Computed values

With r2SCAN+rVV10 shifted to the HSE06 gap, we obtain for C7H9LiO9S [P-1] a refractive index at long wavelengths of 1.73, an electronic permittivity of 3.01, a refractive index at 589 nm of 1.78, a birefringence at long wavelengths of 0.390, a birefringence at 589 nm of 0.459 and a Abbe number of 20.
Calculations on orthorhombic MoMnNi2P4 [Pmm2] with r²SCAN yield a states at the Fermi level per eV per atom of its element (Mo 4d) of 0.42, a states at the Fermi level per eV per atom of its element (Mn 3d) of 0.37, a states at the Fermi level per eV per atom of its element (Ni 3d) of 0.32 and a states at the Fermi level per eV per atom of its element (P 3p) of 0.15.
Calculations on rhombohedral NiPt2In4 [R-3m] with r²SCAN yield an interband ε2 (0.5 eV) of 100, an interband ε2 (0.75 eV) of 54, an interband ε2 (1 eV) of 25, an interband ε2 (1.25 eV) of 23, an interband ε2 (1.5 eV) of 21 and an interband ε2 (2 eV) of 16.
With r²SCAN, we obtain for orthorhombic FePS [Pmn2_1] (remark: metallic, and in good metals electrons carry most of the heat) a bulk over shear modulus of 1.13, a longitudinal sound speed of 8.12 km/s, a transverse sound speed of 5.17 km/s, a mean sound speed of 5.68 km/s, a Debye temperature of 711 K and a minimum lattice thermal conductivity of 1.8 W/(m K).
Calculations on monoclinic CaRu2B2 [C2/c] with r²SCAN yield a states at the Fermi level of 0.41 per eV per atom.
With r²SCAN, we obtain for hexagonal MgRh6GeAs3 [P-6m2] a reflectance (450 nm) of 49 %, a reflectance (550 nm) of 48 %, a reflectance (633 nm) of 50 % and a reflectance (650 nm) of 50 %.
With r²SCAN, we obtain for trigonal Ni2Cu [P-3m1] a quadrupole coupling size (Cu) of 2.25 MHz and a highest NQR line (Cu) of 1.12 MHz.
Calculations on MgHfZn4 [P6/mmm] with r²SCAN yield a mean interband ε2 from 800 to 2500 nm of 13.
Calculations on tetragonal GaZrS [P4/nmm] with r²SCAN yield a plasma frequency of 4.57 eV, a rms Fermi velocity of 5.72 ×10⁵ m/s, a resistivity times mean free path of 17.7 ×10⁻¹⁶ Ω m², a lowest plasma frequency of 1.20 eV, a highest plasma frequency of 5.53 eV and a resistivity times mean free path along best axis of 12.3 ×10⁻¹⁶ Ω m².
With r2SCAN+rVV10, we obtain for rhombohedral TlCdSF [R-3m] a calculated least direct gap of 1.79 eV and a calculated band gap with spin-orbit coupling of 1.79 eV.
With r²SCAN, we obtain for Ca4Rh2Zn3 [C2/m] an absorption of a small sphere in water (400 to 700 nm) of 28 μm²/μm³ and an absorption of a small sphere in water (700 to 1350 nm) of 7.1 μm²/μm³.
Calculations on rhombohedral LaInO3 [R-3c] with r²SCAN yield a density of 7.12 g/cm³.
Calculations on monoclinic BaCrCl4 [C2/m] with r2SCAN+U+rVV10 yield a nearest neighbours (Cr–Cl) of 2.38 Å and a nearest neighbours (Ba–Cl) of 3.14 Å.
With r²SCAN, we obtain for Ca2Cu15Zn2 [R-3m] a width of hyperbolic range of 0.00 eV and a mean interband ε2 from 800 to 2500 nm of 42.
Calculations on triclinic C6H8AgBF4N4 [P-1] with r2SCAN+rVV10 shifted to the HSE06 gap yield an onset of direct absorption at 1 per μm of 4.98 eV, a calculated onset above band gap of 0.20 eV, an onset of direct absorption at 10 per μm of 5.23 eV, a direct absorption at 589 nm of 0.00 per μm and an efficiency of an ideal solar cell 0.5 μm thick by direct absorption of 0.0 %.
Calculations on trigonal CaMgAu2Al2 [P-3m1] with r²SCAN yield a nearest neighbours (Au–Al) of 2.56 Å, a nearest neighbours (Mg–Al) of 2.92 Å and a nearest neighbours (Ca–Au) of 3.32 Å.